{"compound": "Cs2HgS2", "space_group": "No. 55", "system": "under biaxial strain of +1.2% in the (010) plane", "method": "MACE-MPA-0 (machine-learned potential)", "volume per atom [A^3/atom]": 39.6}
{"compound": "MgCo2Sn2S2", "space_group": "No. 12", "method": "PBE", "d_min(Sn–first shell) [Å]": 2.749, "longest center-to-vertex distance in the Sn coordination polyhedron [Å]": 3.027}